Calculated properties

According to r2SCAN, GeHf [Cmcm] has a ρ of 11.51 g/cc, an atomization energy per atom of 5.79 eV per atom and a density of states at the Fermi level of 0.30 per eV per atom.

According to r2SCAN, alpha-quartz O2Si [P3_221] has a ρ of 2.63 g/cc, a signed distance to the hull of all other phases (positive above) of -390 meV/atom and an atomization energy per atom of 6.47 eV per atom. In experiments on it, the density is 2.65 g/cm³ (β-quartz (low-temperature, trigonal), 298 K) and the cohesive energy is 6.395 eV per atom (quartz, 0 K).

According to r2SCAN+U+rVV10, triclinic NiO6V2 has a calculated smallest direct gap of 2.19 eV.

According to r2SCAN, B2NbNi2 [I4/mmm] has a bulk elastic modulus of 284 GPa.

At the r2SCAN+rVV10 level, BiSb3Se6 [P2_1/m] shows a formation enthalpy of -0.32 eV per atom.

At the HSE06 level, CdMgSSe [P3m1] shows a formation enthalpy of -1.11 eV per atom.

At the r2SCAN level, In3Ti13 [P-6m2] (remark: the magnetic order is undecided) shows a maximum on-site magnetic moment of 0.56 μ_B, a magnetization of 0.01 T, a magnitude of the spin polarization at the Fermi level of 3 % and a lowest energy among non-FM spin configurations, referenced to FM of -3 meV per magnetic atom.

According to HSE06+D3, P2SrZn2 [P-3m1] has a net magnetic moment μ of 0.00 Bohr magnetons per atom.

According to r2SCAN, a neutral Bi-site vacancy (V_Bi) in Bi2Ca4O9 [P-3c1] has a ΔM_tot per vacancy of 1 μ_B.

At the r2SCAN level, In3Pu [Pm-3m] shows a ρ of 9.72 g/cc, a signed distance to the hull of all other phases (positive above) of -66 meV/atom, an atomization energy per atom of 3.04 eV per atom and a density of states at the Fermi level of 0.69 per eV per atom. Measurements on it find a density of 9.9 g/cm³ (partially ordered AuCu3 type, X-ray).

According to r2SCAN, the Ir2Nb2Pr (103) surface [I4/mmm] has a vacuum work function of 3.41 eV.

According to HSE06, CdGaNO [Pca2_1] has a calculated smallest direct gap of 1.65 eV and a calculated SOC-corrected band gap of 1.65 eV.

According to r2SCAN, the (151) surface of FeCo3Ge [Cmcm] has a vacuum work function of 4.73 eV.

At the r2SCAN+rVV10 level, As7In24IrSe24 [Cm] shows a V/N of 29.1 Å³/atom.

According to r2SCAN, Ga2InNi3 [P6/mmm] has a net magnetic moment μ of 0.00 Bohr magnetons per atom.

At the r2SCAN+rVV10 level, the AgInS4Zn2 (110) surface [I-42m] shows a surface energy σ of 0.62 J/m².